Computed values

Formula; Space group; Functional; Remark; Formation energy [eV/atom]; experiment
WZ AlAs; -; GGA-PBE; -; -0.48; AlAs (F-43m): formation enthalpy = -27.8 kcal/mol (298 K)
tetragonal CdLi2O7Ta2; I4/mmm, no. 139; r²SCAN; -; -2.61; -
MgZnSe2; P3m1; r²SCAN; doubtful: it includes the strain energy of another functional's geometry; -1.14; -
orthorhombic Ag2AsCo2; Cccm, no. 66; GGA-PBE; -; 0.21; -
orthorhombic CuGa2LiS4; Ama2, no. 40; PET-OMat-S (machine-learned potential); -; -0.75; -
double perovskite Ba2NbO6Sc; -; revPBE; doubtful: it includes the strain energy of another functional's geometry; -2.94; -
monoclinic BiSe4Ta; C2/c, no. 15; GGA-PBE; -; -0.48; -
orthorhombic GaSeTeTl; Amm2, no. 38; r²SCAN; doubtful: it includes the strain energy of another functional's geometry; -0.55; -
Hf3Nb3SnSb; R3; r²SCAN; doubtful: it includes the strain energy of another functional's geometry; -0.25; -
Cu4SnAs4; P-43m; GGA-PBE; -; 0.16; -
WMoPt2; Pmm2; PBEsol+SOC; doubtful: it includes the strain energy of another functional's geometry; -0.30; -
orthorhombic CdMg2O5Zn2; Imm2, no. 44; DFT-LDA; doubtful: it includes the strain energy of another functional's geometry; -2.10; -